First-principles data

According to GFN1-xTB (tight binding), Sn2GeSi5 [#8] has a lowest optical phonon at the zone centre (negative if imaginary) of 20.99 cm⁻¹.